DFT results

According to harmonic transition-state theory on optB88-vdW//rev-vdW-DF2, the reaction NH3* → NH2* + H* on Ru(0001) precovered with 1.3 dmpd per nm² (1.59 nm² cell, dmpd: 2,4-dimethylpentadienyl) (remark: the same calculation in rev-vdW-DF2 missed its lab check on clean surfaces' barriers) has a log10(k_f/s⁻¹) at 200 °C of 2.8, a log10(k_f/s⁻¹) at 300 °C of 4.6, a log10(k_f/s⁻¹) at 400 °C of 5.8 and a log10 k_b (s⁻¹ per site, unit coverages) at 300 °C of 2.1. According to harmonic transition-state theory on RPBE//rev-vdW-DF2, MoO₂(CH₃)I* + H* -> MoO₂I* + CH₄* on Mo (110) (remark: the saddle is only one stage's, and another may be higher; DFT didn't follow the whole path) has a log10(k_f/s⁻¹) at 200 °C, per site at unit coverages of 8.7, a log10(k_f/s⁻¹) at 300 °C, per site at unit coverages of 9.6 and a log10(k_f/s⁻¹) at 400 °C, per site at unit coverages of 10.3.